Calculated properties

[DFT-r2SCAN] K2RbCsOI2 (space group I4mm, no. 107) (remark: without LO-TO splitting): highest Γ-point phonon frequency = 269 cm-1
[MEAM (force field)] Co8Pd (space group I4/mmm, no. 139) (remark: without LO-TO splitting): highest Γ-point phonon frequency = 310 cm-1
[DFT-r2SCAN] ZnAlCu2Mg8 (space group P422, no. 89), -1% uniaxial strain along [001] (remark: without LO-TO splitting): highest Γ-point phonon frequency = 309 cm-1
[SOGGA] PtRb2Se2 (space group Immm, no. 71), +3.6% biaxial strain in the (100) plane (remark: without LO-TO splitting): highest Γ-point phonon frequency = 223 cm-1
[DFT-PBEsol] A15 IrMo3, at 2.5 GPa (remark: without LO-TO splitting): highest Γ-point phonon frequency = 292 cm-1
[HSE12s] AgPt2Mo (space group P4/mmm, no. 123) (remark: without LO-TO splitting): highest Γ-point phonon frequency = 238 cm-1
[DFT-PBEsol] AlPdMg5 (space group P4/mmm, no. 123) (remark: without LO-TO splitting): highest Γ-point phonon frequency = 282 cm-1
[MACE-MPA-0 (machine-learned potential)] AgPdLu2 (space group P4/mmm, no. 123), +0.5% uniaxial strain along [110] (remark: without LO-TO splitting): highest Γ-point phonon frequency = 92 cm-1
[DFT-r2SCAN] OsSrRb2O6 (space group Fm-3m, no. 225), on the lattice of K2SrOsO6 (remark: without LO-TO splitting): highest Γ-point phonon frequency = 858 cm-1
[SevenNet-l3i5 (machine-learned potential)] GaCuGe2O6 (space group R3, no. 146) (remark: without LO-TO splitting): highest Γ-point phonon frequency = 607 cm-1
[MACE-MPA-0 (machine-learned potential)] Nb4N5 (space group I4/m), +1.5% uniaxial strain along [100] (remark: without LO-TO splitting): highest Γ-point phonon frequency = 509 cm-1
[DFT (LDA)] V2O (space group P-3m1), on the lattice of Ti2O (remark: without LO-TO splitting): highest Γ-point phonon frequency = 409 cm-1